First-principles data

GGA-PBE predicts that a free-standing 2D crystal of Mg2H2O3 (in-plane strain: +3%, biaxial) has an electron affinity of 1.2 eV. GGA-PBE predicts that a free-standing 2D crystal of zinc telluride has an electron affinity of 4.4 eV. LDA gives a free-standing 2D crystal of ZrSSe (remark: doubtful) an electron affinity of 5.4 eV. GGA-PBEsol gives a sheet of SnPtSe2S2 (+4.5% biaxial strain in its plane) an electron affinity of 4.8 eV. BLYP predicts that a free-standing 2D crystal of indium oxide chloride has an electron affinity of 5.1 eV. GGA-PBE gives a free-standing 2D crystal of boron nitride (in-plane strain: -1.5%, biaxial) an electron affinity of 1.1 eV. r²SCAN gives a free-standing 2D crystal of Hf2ZrS4Se2 an electron affinity of 5.1 eV. GGA-PBE predicts that a free-standing 2D crystal of ordered InTe0.25Se0.25S0.5 (remark: doubtful) has an electron affinity of 4.4 eV. LDA gives a sheet of MoS2 (+3% biaxial strain in its plane) an electron affinity of 4.8 eV. HSEsol predicts that a free-standing 2D crystal of WSSe (remark: doubtful) has an electron affinity of 3.4 eV. GGA-PBE predicts that a sheet of Bi2SeTe2 has an electron affinity of 4.6 eV. rSCAN gives a free-standing 2D crystal of cadmium monoxide (in-plane strain: +1.2%, biaxial) an electron affinity of 4.1 eV.